With LAK, we obtain for TiVO4 [Pmc2_1] (remark: doubtful: it includes the strain energy of another functional's geometry) an enthalpy of formation of -3.0 eV atom⁻¹.

With DFT (PBE), we obtain for the (100) surface of HfTiO4 [C2/m] (5.1 Å film) an average nearest-neighbor distance of 1.938 angstrom, a separation of the film's two opposite outermost atomic planes of 3.541 angstrom and a minimum interatomic distance of 1.851 angstrom.

With DFT (PBEsol), we obtain for B2 NiAl [Pm-3m] a mean density of states in a window of roughly ±0.4 eV centred on EF of 0.443 states/eV per atom.

Calculations on As at the Se position (next to 3 In) in InGaSeTe [P3m1] (site fraction 1/8) with DFT (LDA) (remark: doubtful: it includes the strain energy of another functional's geometry) yield a substitution energy of 1.4 eV.

With r2SCAN+rVV10, we obtain for a neutral Mo monovacancy in MoP [P3m1] (supercell of 36 atoms, under phosphorus-rich conditions) a ΔEf of 1.0 eV.

Calculations on an InAl2P3(100) slab [Cmc2_1] (d_slab = 6.0 Å) with DFT (PBE) yield a theoretical bandgap energy of 1.3 eV.

With DFT (PBE), we obtain for a neutral Pd vacancy in PdNiGe [P4/nmm] (24-atom cell) an avg. 1NN radial relaxation around the defect (+ outward, − inward) of -0.017 angstrom and a maximum host-atom displacement of 0.091 angstrom.

Calculations on MnTiP2 [P-3m1] with DFT (PBE) yield a lattice constant a of 3.399 angstrom, a length of lattice vector c of 5.755 angstrom, a mass density of 4.750 g/cm^3, an average nearest-neighbor distance of 2.399 angstrom and an average distance d_avg from Ti to the 6 nearest atoms of 2.508 angstrom.